Computed values

Calculations on an O atom (bonded to 1 In, 1 Ga and 1 Zn; 3.96 Å from the defect) at interstitial H (charge +1; as a hydroxyl; nearest metals Ga at 2.4 Å, Zn at 2.5 Å, In at 2.6 Å, In at 2.8 Å and Zn at 3.4 Å) in amorphous In-Ga-Zn-O (In:Ga:Zn = 1:4:1) with LAK on r²SCAN geometries (remark: such values missed their lab check; a learned potential made the glass) yield a quadrupole coupling C_Q of ¹⁷O of 5.28 MHz.